First-principles data

monoclinic HgPb2O2I2 in C2/m, No. 12 by r2SCAN+rVV10 => calculated difference between the minimum direct gap and the fundamental band gap of the freestanding monolayer 0.32 eV, ionisation energy of a free-standing layer 6.04 eV, vacuum level difference across the freestanding monolayer 0.00 eV, calculated band gap shift of the free-standing single layer relative to the bulk 0.55 eV, net magnetic moment per unit area of a freestanding monolayer 0 μB per nm²
2H-MoSe2 in P63/mmc by r2SCAN+D4 => calculated difference between the minimum direct gap and the fundamental band gap of the freestanding monolayer 0.00 eV, ionisation energy of a free-standing layer 5.55 eV, vacuum level difference across the freestanding monolayer 0.00 eV, calculated band gap shift of the free-standing single layer relative to the bulk 0.56 eV, net magnetic moment per unit area of a freestanding monolayer 0 μB per nm²